{"compound": "rhombohedral LaAlO3", "space_group": "R-3c", "system": "N on O's site next to Sr on La's site", "method": "PBE0", "remark": "N_O–Sr_La(+6) may not be converged", "complex binding energy (N(O)^{••••} + Sr(La)^{••} ⇌ (N(O)–Sr(La))^{••••••}, positive if bound) [eV]": 1.30}